## tetragonal ZnInAlTe$_4$ (space group I$\bar{4}$, No. 82)
r²SCAN shifted to the HSE06 gap + SOC results
calculated optical absorption onset relative to E$_g$: 0.21 eV
photon energy at which the direct absorption coefficient reaches 10 μm⁻¹: 2.54 eV
optical absorption coefficient for vertical transitions at a wavelength of 589 nm: 2.1 per μm
η$_{max}$ of an ideal 0.5 μm thick solar cell (direct transitions only): 23.3 %

## monoclinic Li$_2$Ni$_5$O$_{10}$ (space group C2/m, No. 12)
r²SCAN+U shifted to the HSE06 gap results
calculated optical absorption onset relative to E$_g$: 0.18 eV
photon energy at which the direct absorption coefficient reaches 10 μm⁻¹: 3.58 eV
optical absorption coefficient for vertical transitions at a wavelength of 589 nm: 0.00 per μm
η$_{max}$ of an ideal 0.5 μm thick solar cell (direct transitions only): 12.7 %

## rhombohedral K$_2$PtNp$_3$O$_{12}$ (space group R$\bar{3}$m, No. 166)
r²SCAN shifted to the HSE06 gap results
calculated optical absorption onset relative to E$_g$: 0.40 eV
photon energy at which the direct absorption coefficient reaches 10 μm⁻¹: 3.57 eV
optical absorption coefficient for vertical transitions at a wavelength of 589 nm: 0.00 per μm
η$_{max}$ of an ideal 0.5 μm thick solar cell (direct transitions only): 4.5 %

## orthorhombic Rb$_2$NaCrOF$_5$ (space group Fmm2, No. 42)
r²SCAN+U shifted to the HSE06 gap results
calculated optical absorption onset relative to E$_g$: 0.18 eV
photon energy at which the direct absorption coefficient reaches 10 μm⁻¹: 4.83 eV
optical absorption coefficient for vertical transitions at a wavelength of 589 nm: 0.00 per μm
η$_{max}$ of an ideal 0.5 μm thick solar cell (direct transitions only): 2.9 %

## RbTl2MnBr6 (space group P1)
r²SCAN+U+rVV10 shifted to the HSE06 gap results
calculated optical absorption onset relative to E$_g$: 0.11 eV
photon energy at which the direct absorption coefficient reaches 10 μm⁻¹: 1.86 eV
optical absorption coefficient for vertical transitions at a wavelength of 589 nm: 12 per μm
η$_{max}$ of an ideal 0.5 μm thick solar cell (direct transitions only): 24.7 %

## monoclinic CsNaCuAs (space group P2$_1$/m, No. 11)
r²SCAN+rVV10 shifted to the HSE06 gap results
calculated optical absorption onset relative to E$_g$: 0.43 eV
photon energy at which the direct absorption coefficient reaches 10 μm⁻¹: 1.92 eV
optical absorption coefficient for vertical transitions at a wavelength of 589 nm: 14 per μm
η$_{max}$ of an ideal 0.5 μm thick solar cell (direct transitions only): 19.9 %

## trigonal Ho$_2$CF$_2$ (space group P$\bar{3}$m1, No. 164)
r²SCAN shifted to the HSE06 gap results
remark: 4f levels left out
calculated optical absorption onset relative to E$_g$: 0.20 eV
photon energy at which the direct absorption coefficient reaches 10 μm⁻¹: 2.28 eV
optical absorption coefficient for vertical transitions at a wavelength of 589 nm: 0.00 per μm
η$_{max}$ of an ideal 0.5 μm thick solar cell (direct transitions only): 17.8 %

## CaFe2(PO4)2(OH) (space group Pbam)
r²SCAN+U shifted to the HSE06 gap results
calculated optical absorption onset relative to E$_g$: 1.48 eV
photon energy at which the direct absorption coefficient reaches 10 μm⁻¹: 2.78 eV
optical absorption coefficient for vertical transitions at a wavelength of 589 nm: 0.00 per μm
η$_{max}$ of an ideal 0.5 μm thick solar cell (direct transitions only): 6.0 %

## hexagonal SmZn$_3$P$_3$ (space group P6$_3$/mmc, No. 194)
r²SCAN shifted to the HSE06 gap results
remark: 4f levels left out
calculated optical absorption onset relative to E$_g$: 1.38 eV
photon energy at which the direct absorption coefficient reaches 10 μm⁻¹: 2.14 eV
optical absorption coefficient for vertical transitions at a wavelength of 589 nm: 7.7 per μm
η$_{max}$ of an ideal 0.5 μm thick solar cell (direct transitions only): 4.2 %

## SrLaCuRuO6 (space group Pc)
r²SCAN shifted to the HSE06 gap results
calculated optical absorption onset relative to E$_g$: 0.19 eV
photon energy at which the direct absorption coefficient reaches 10 μm⁻¹: 2.49 eV
optical absorption coefficient for vertical transitions at a wavelength of 589 nm: 0.00 per μm
η$_{max}$ of an ideal 0.5 μm thick solar cell (direct transitions only): 12.6 %

## TbHoZn2As2O2 (space group P4mm)
r²SCAN shifted to the HSE06 gap results
remark: 4f levels left out
calculated optical absorption onset relative to E$_g$: 0.69 eV
photon energy at which the direct absorption coefficient reaches 10 μm⁻¹: 2.95 eV
optical absorption coefficient for vertical transitions at a wavelength of 589 nm: 0.11 per μm
η$_{max}$ of an ideal 0.5 μm thick solar cell (direct transitions only): 10.1 %

## monoclinic In$_5$Cl$_4$F$_3$ (space group C2/m, No. 12)
r²SCAN+rVV10 shifted to the HSE06 gap results
calculated optical absorption onset relative to E$_g$: 0.14 eV
photon energy at which the direct absorption coefficient reaches 10 μm⁻¹: 3.42 eV
optical absorption coefficient for vertical transitions at a wavelength of 589 nm: 0.00 per μm
η$_{max}$ of an ideal 0.5 μm thick solar cell (direct transitions only): 9.4 %

## trigonal AcMgOsO$_6$ (space group P312, No. 149)
r²SCAN shifted to the HSE06 gap results
calculated optical absorption onset relative to E$_g$: 0.11 eV
photon energy at which the direct absorption coefficient reaches 10 μm⁻¹: 1.31 eV
η$_{max}$ of an ideal 0.5 μm thick solar cell (direct transitions only): 24.9 %

## tetragonal Sr$_{11}$(CN$_2$)$_2$N$_6$ (space group P4$_2$/mnm, No. 136)
r²SCAN shifted to the HSE06 gap results
calculated optical absorption onset relative to E$_g$: 0.48 eV
photon energy at which the direct absorption coefficient reaches 10 μm⁻¹: 2.81 eV
optical absorption coefficient for vertical transitions at a wavelength of 589 nm: 6.0 per μm
η$_{max}$ of an ideal 0.5 μm thick solar cell (direct transitions only): 19.2 %

## tetragonal PmTb$_4$N$_5$ (space group I4/m, No. 87)
r²SCAN shifted to the HSE06 gap results
remark: 4f levels left out
calculated optical absorption onset relative to E$_g$: 0.28 eV
photon energy at which the direct absorption coefficient reaches 10 μm⁻¹: 1.13 eV
optical absorption coefficient for vertical transitions at a wavelength of 589 nm: 22 per μm
η$_{max}$ of an ideal 0.5 μm thick solar cell (direct transitions only): 20.1 %

## monoclinic CuSnSbSe$_3$ (space group P2$_1$/m, No. 11)
r²SCAN+rVV10 shifted to the HSE06 gap results
calculated optical absorption onset relative to E$_g$: 0.16 eV
photon energy at which the direct absorption coefficient reaches 10 μm⁻¹: 1.25 eV
optical absorption coefficient for vertical transitions at a wavelength of 589 nm: 76 per μm
η$_{max}$ of an ideal 0.5 μm thick solar cell (direct transitions only): 20.1 %